Computed values

1. Cu2ZnSnS4 in I-42m: r2SCAN + spin-orbit coupling valence spin splitting 0.00 meV, valence spin splitting coefficient α 0.08 eV Å, conduction spin splitting 2 meV, conduction spin splitting coefficient α 0.26 eV Å
2. Ca3CuAg in P21/m, No. 11: r²SCAN field gradient Vzz (Cu) -2.89 ×10²¹ V/m², field gradient's asymmetry (Cu) 0.81, quadrupole coupling size (Cu) 15.3 MHz, highest NQR line (Cu) 8.48 MHz, field gradient Vzz (Ag) -3.42 ×10²¹ V/m², field gradient's asymmetry (Ag) 0.35
3. BaNd2NiO5 in Immm, No. 71: r2SCAN+U elastic constant (C11) 257 GPa, elastic constant (C12) 59.0 GPa, elastic constant (C13) 100 GPa, elastic constant (C22) 240 GPa, elastic constant (C23) 68.5 GPa, elastic constant (C33) 235 GPa
4. Sr3Fe2RuO9 in P-3m1: r2SCAN+U states at the Fermi level per eV per atom of its element (Sr 4d) 0.001, states at the Fermi level per eV per atom of its element (Fe 3d) 0.11, states at the Fermi level per eV per atom of its element (Ru 4d) 0.040, states at the Fermi level per eV per atom of its element (O 2p) 0.084